{"compound": "monoclinic V₂TaSi", "space_group": "Cm", "method": "DFT (r2SCAN)", "net magnetization [μB/atom]": 0.00}
{"compound": "monoclinic SbAsP₂Se₆", "space_group": "Cm", "method": "vdW-DF-cx", "formation energy per atom [eV atom⁻¹]": -0.09}